Computed values

When Ni5U2O12 [No. 148] is calculated with r2SCAN+rVV10, the magnetic moment is 0.4 μB/atom.

We ran DFT-r2SCAN on MgH(BH4) [P21] and found that its magnetic moment is 0.0 μB/atom.

When Cs2PdSb2 [No. 63] is calculated with r2SCAN+rVV10, the magnetic moment is 0.0 μB/atom.

We ran r2SCAN+U on LiTiVO4 [Cmc21] and found that its magnetic moment is 0.0 μB/atom.

We ran DFT-PBE on BeCO3 [Pma2] and found that its magnetic moment is 0.0 μB/atom.

When CsYGeS4 [No. 19] is calculated with r2SCAN+rVV10, the magnetic moment is 0.0 μB/atom.

We ran DFT-HSE06 on Rb3LuO3 [No. 12] and found that its magnetic moment is 0.0 μB/atom.

We ran DFT-r2SCAN on Ca2PdPt2Be [No. 63] and found that its magnetic moment is 0.0 μB/atom.

We ran r2SCAN+rVV10 on FeRh2O5H [No. 164] and found that its magnetic moment is 0.0 μB/atom.

We ran DFT-HSE06 on HgZn2F6 [No. 12] and found that its magnetic moment is 0.0 μB/atom.

When TmTa3O6 [No. 155] is calculated with DFT-r2SCAN (remark: 4f moments left out), the magnetic moment is 0.0 μB/atom.

We ran DFT-r2SCAN on YAcNb2O8 [C2] and found that its magnetic moment is 0.0 μB/atom.

We ran DFT-r2SCAN on TlSbTe2 [No. 166] and found that its magnetic moment is 0.0 μB/atom.

When RbAg [Pm-3m] is calculated with DFT-PBE, the magnetic moment is 0.0 μB/atom.

When TmPt2Al [R-3m] is calculated with DFT-PBE (remark: 4f moments left out), the magnetic moment is 0.0 μB/atom.

We ran r2SCAN+rVV10 on EuZnSn [No. 44] and found that its magnetic moment is 0.0 μB/atom.

We ran r2SCAN+U on NaTi2O4 [P2/m] and found that its magnetic moment is 0.0 μB/atom.

We ran DFT-r2SCAN on NbAlB4 [No. 191] and found that its magnetic moment is 0.0 μB/atom.

When Ge2VO6 [No. 136] is calculated with r2SCAN+U, the magnetic moment is 0.0 μB/atom.

We ran r2SCAN+U on Rb2AgCeF6 [No. 225] (remark: the magnetic order is undecided) and found that its magnetic moment is 0.1 μB/atom.

When SrFe2S4 [No. 87] is calculated with DFT-r2SCAN, the magnetic moment is 0.0 μB/atom.

We ran HSEsol on K2BaBr4 [No. 122] and found that its magnetic moment is 0.0 μB/atom.

We ran DFT-r2SCAN on Ni4CuAl3 [No. 166] and found that its magnetic moment is 0.0 μB/atom.

We ran DFT-r2SCAN on AgAsF6 [No. 148] and found that its magnetic moment is 0.0 μB/atom.

We ran DFT-r2SCAN on W2Co21B6 [No. 225] (remark: the magnetic order is undecided) and found that its magnetic moment is 0.8 μB/atom.

We ran r2SCAN+U on Mg2NiIrO6 [No. 2] and found that its magnetic moment is 0.0 μB/atom.

When Mg4Ni3O5(OH)2F2 [No. 156] is calculated with r2SCAN+U, the magnetic moment is 0.0 μB/atom.

When EuO(OH) [No. 166] is calculated with DFT-PBE, the magnetic moment is 1.5 μB/atom.

When Yb-124 (Ba2YbCu4O8) is calculated with DFT-r2SCAN, the magnetic moment is 0.0 μB/atom.

We ran r2SCAN+D4 on BiXeF7 [P1] and found that its magnetic moment is 0.0 μB/atom.

We ran DFT-HSE06 on Ag2SrSnSe4 [No. 121] and found that its magnetic moment is 0.0 μB/atom.

We ran DFT-PBE on ZnSnF6 [No. 148] and found that its magnetic moment is 0.0 μB/atom.